Formula, Symmetry, Case, Theory, Remark, Calculated width of the largest electronic gap close to EF [eV]
rhombohedral gallium aluminum antimonide (Ga2Al5Sb7), R3m, "neutral Ga vacancy (V(Ga)) (site 2 of 2), 42-atom cell", GGA-PBEsol, doubtful, 0.388